Simulation summary

When Ga₃Cd₂ZnV (No. 12) is calculated with HSE06 (remark: doubtful: the cell and its end members may not have kept one structure), the energy of mixing from VZn3Ga3 and VCd3Ga3 in the R-3m structure is 10.05 meV/atom.